Crystal  Symmetry  Method  Result
YTiFe10  Pmmm  DFT (r2SCAN)  field gradient Vzz (Y) 6.72 ×10²¹ V/m²; field gradient's asymmetry (Y) 0.08; field gradient Vzz (Ti) 5.37 ×10²¹ V/m²; field gradient's asymmetry (Ti) 0.21; quadrupole coupling size (Ti) 32.0 MHz; highest NQR line (Ti) 6.84 MHz
Ni-Pd-Pt compound Ni4Pd2Pt  Cmmm  DFT (r2SCAN)  field gradient Vzz (Pd) -0.97 ×10²¹ V/m²; field gradient's asymmetry (Pd) 0.18; quadrupole coupling size (Pd) 15.5 MHz; highest NQR line (Pd) 4.62 MHz
Ti4Ga2CN  P-3m1  DFT (r2SCAN)  field gradient Vzz (Ga) -15.3 ×10²¹ V/m²; field gradient's asymmetry (Ga) 0.00; quadrupole coupling size (Ga) 63.3 MHz; highest NQR line (Ga) 31.7 MHz; field gradient Vzz (C) 0.27 ×10²¹ V/m²; field gradient's asymmetry (C) 0.00
Na-Ag-In compound Na3AgIn2  Fd-3m  DFT (r2SCAN)  field gradient Vzz (Na) 1.04 ×10²¹ V/m²; field gradient's asymmetry (Na) 0.58; quadrupole coupling size (Na) 2.60 MHz; highest NQR line (Na) 1.37 MHz; field gradient Vzz (Ag) -7.53 ×10²¹ V/m²; field gradient's asymmetry (Ag) 0.00
La-Pt-In compound LaPt2In3  P6/mmm  DFT (r2SCAN)  field gradient Vzz (La) 10.2 ×10²¹ V/m²; field gradient's asymmetry (La) 0.00; quadrupole coupling size (La) 50.7 MHz; highest NQR line (La) 10.9 MHz; field gradient Vzz (In) -11.3 ×10²¹ V/m²; field gradient's asymmetry (In) 0.23
Ta-Mn-Rh compound Ta2MnRh9  P4/mmm  DFT (r2SCAN)  field gradient Vzz (Ta) -1.73 ×10²¹ V/m²; field gradient's asymmetry (Ta) 0.00; quadrupole coupling size (Ta) 132 MHz; highest NQR line (Ta) 28.4 MHz; field gradient Vzz (Mn) 0.28 ×10²¹ V/m²; field gradient's asymmetry (Mn) 0.00
pyrochlore gadolinium pyrogermanate  -  DFT (r2SCAN)  field gradient Vzz (Gd) -25.9 ×10²¹ V/m²; field gradient's asymmetry (Gd) 0.00; quadrupole coupling size (Gd) 796 MHz; highest NQR line (Gd) 398 MHz; field gradient Vzz (Ge) 1.01 ×10²¹ V/m²; field gradient's asymmetry (Ge) 0.00
Tl2Pb2InBr7  Imm2  r2SCAN+rVV10  field gradient Vzz (Tl) -1.49 ×10²¹ V/m²; field gradient's asymmetry (Tl) 0.74; field gradient Vzz (Pb) -10.7 ×10²¹ V/m²; field gradient's asymmetry (Pb) 0.77; field gradient Vzz (In) -2.63 ×10²¹ V/m²; field gradient's asymmetry (In) 0.50